Simulation summary

| crystal | case | functional | remark | Bader charge of the kicked Si (before the kick) [e] | mean Bader charge of the Si bonded to it (before the kick) [e] |
|---|---|---|---|---|---|
| Si(100)-(2×1), with one NH2 and one H on each dimer, and every NH2 on the same side of the row | recoil ejection of Si(NH2) from the surface, whole Si(NH2) group kicked along the outward surface normal, 3 Si–Si bonds to the surface, group's Si atom 2.25 Å below the topmost atom, 1.18 nm² cell, 0 K | DFT (r2SCAN) | Bader's method divides the host's own bonds unreliably | 0.86 | 0.17 |